Simulation summary

- CdBe$_{3}$Se$_{4}$ (space group Pna2$_{1}$): r2SCAN+rVV10 density 4.89 g/cm^3, cohesive energy E$_{c}$ 3.83 eV/atom
- Y$_{5}$GaTe$_{5}$ (space group C2/m): r2SCAN+rVV10 average volume per atom 31.0 A^3/atom
- HgAl$_{4}$(0001) surface (space group R-3m): r2SCAN electron work function 4.00 eV
- Sr$_{3}$SiO$_{5}$ (space group I4/mcm), face: (0 0 1): a learned potential, on slabs that it relaxed and DFT didn't mean surface energy γ of the equilibrium morphology (slabs relaxed by ML force field, not by DFT) 1.18 J/m^2, Wulff area fraction of the main facet family from slabs relaxed with a machine-learning potential but not with DFT 47 %, Wulff shape flatness (MLIP-relaxed slabs, no DFT relaxation) 1, equilibrium morphology elongation (slabs optimised with an ML potential, not with DFT) 1.04, sphericity of the equilibrium crystal shape from slabs relaxed with a machine-learning potential rather than DFT 0.93, proportion of the equilibrium habit covered by {001} faces, based on MLP-relaxed slabs without DFT re-relaxation 0.00 %
- ReMnB$_{4}$ (space group Pmma): r2SCAN magnetic moment 0.00 μ_B/atom
- CsCl-type RuSi(211) surface: PBEsol γ$_{surf}$ 2.25 J/m^2
- AgHfTi2Se6 (space group P-31m), (0001) surface, slab: large: r2SCAN r²SCAN ΔE$_{ads}$(F) 0.10 eV
- Ca$_{4}$Sc$_{7}$HfZr$_{4}$AsS$_{23}$ (space group P1): DD-r2SCANH with spin-orbit coupling difference between the lowest direct and fundamental band gaps (E$_{dir}$ − E$_{g}$) in DD-r2SCANH 0.05 eV
- Sc3GeSi4 (space group P-6), (10-10) surface: r2SCAN r²SCAN adsorption energy E$_{ads}$ of molecularly adsorbed N$_{2}$ -0.54 eV
- Sc$_{3}$CuZn$_{2}$N (space group P4/nmm), He interstitial: r2SCAN E$_{bind}$ (single He interstitial) -2.10 eV, volume occupied by a single inserted He atom 8.5 Å³, change in total magnetic moment of the cell on adding one He atom -0.22 μB
- Ag$_{5}$Nb$_{8}$O$_{24}$ (space group P222): r2SCAN (remark: the magnetic order is undecided) highest magnetic moment on any atom 0.44 μB, spontaneous magnetization 0.08 T, spin polarization ratio at the Fermi energy (absolute value) 100 %, ferromagnetic stabilization energy relative to the lowest competing magnetic order 1 meV per magnetic atom
- Mn4SiB4 (space group Immm): r2SCAN E$_{f}$ -0.36 eV/atom
- CaYMnNbO$_{6}$ (space group Pc), neutral Nb vacancy: r2SCAN change in total supercell magnetisation on introducing a vacancy 1 μB
- ordered Y$_{2}$PtBr$_{0.5}$Cl$_{0.5}$ (space group P4/mmm): PBEsol average volume per atom 22.6 A^3/atom
- LaGe (space group Cmcm): r2SCAN average volume per atom 27.0 A^3/atom
- CdAs$_{2}$ (space group I4$_{1}$22), H interstitial: the study of a defect (r2SCAN+rVV10, against HSE06's band edges) E$_{form}$ (mid-gap Fermi level, growth conditions favoring the defect) 1.22 eV